First-principles data

- MgCdNF (P3m1): GGA-PBE E<sub>form</sub> -1.1 eV/atom
- LuNbSe<sub>4</sub> (P-6m2): PBE+rVV10L average DOS within approximately ±0.2 eV of the Fermi level 1.063 states/eV per atom
- tungsten triselenide (P6/mmm): GGA-PBE cell volume per atom 33 Å³/atom
- ZrSn2S6 (C2/m), -2.25% biaxial strain in the (001) plane: SevenNet-0+D3(BJ) (machine-learned potential) total energy per atom referenced to zero strain 9.591 meV/atom, mean in-plane normal stress in the tension-positive convention -3.183 GPa
- Na<sub>2</sub>TaNbO<sub>6</sub> (P4/m): MACE-MPA-0 (machine-learned potential) elastic stiffness c44 80.42 GPa, VRH Poisson's ratio 0.196, longitudinal wave velocity of the polycrystalline aggregate 6.905 km/s, polycrystalline transverse sound velocity 4.246 km/s, Debye characteristic temperature from elastic data 603.1 K
- Ge<sub>4</sub>S<sub>2</sub>SeTe (Pm), under biaxial strain of -2% in the (001) plane: LDA (remark: doubtful: this method may have relaxed the cell to another structure than the given one) total energy per atom referenced to zero strain 4.124 meV/atom, mean in-plane normal stress in the tension-positive convention -2.266 GPa
- In<sub>5</sub>GaN<sub>6</sub> (P31m), +2% uniaxial deformation along [1-100]: LDA average transverse strain -0.630 %
- BiInN<sub>2</sub> (R-3m): PET-OMat-S (machine-learned potential) incompressibility 152 GPa
- GeSiCSn (P3m1): PET-MAD-S 1.6 (machine-learned potential) cell volume per atom 18 Å³/atom
- Ba3GeSe4 (Pm-3m): GGA-PBEsol cell volume per atom 33 Å³/atom
- CoBrCl, sheet, biaxially strained in plane by +1.5%: GGA-PBEsol CBM depth below vacuum 5.9 eV
- w-boron nitride (P6<sub>3</sub>mc), under biaxial strain of -2% in the (11-20) plane: GGA-PBEsol minimum optical phonon frequency ω<sub>min</sub> at the Γ point (imaginary modes negative) 468.1 cm⁻¹, orientationally averaged electronic relative permittivity ε<sub>r</sub>,∞ 4.609 [expt.: unstrained BN (cubic): electronic permittivity = 4.5 (polycrystal, 298 K, hot-pressed compact of crystallites, infrared reflectivity oscillator analysis)]
- MoSiC<sub>2</sub> (P-4m2), under biaxial strain of +2% in the (001) plane: r²SCAN (remark: doubtful) total energy per atom referenced to zero strain 8.520 meV/atom
- ScHf2TaO8 (I-4), +3% biaxial strain in the (001) plane: GGA-PBEsol minimum optical phonon frequency ω<sub>min</sub> at the Γ point (imaginary modes negative) 56.92 cm⁻¹, orientationally averaged electronic relative permittivity ε<sub>r</sub>,∞ 5.345, n<sub>avg</sub> (long-wavelength limit, mean over directions) 2.312, signed birefringence (n<sub>ε</sub> − n<sub>ω</sub>) -0.135
- molybdenum(IV) oxide (P4<sub>2</sub>/mnm), fixed VO<sub>2</sub> cell: GGA-PBE mean nearest-neighbor separation 1.878 Å, mean distance d<sub>avg</sub> of the 6 nearest atoms from the Mo site 1.941 Å
- NiCoRuAl<sub>3</sub> (P4mm): GGA-PBE average DOS within approximately ±0.2 eV of the Fermi level 0.417 states/eV per atom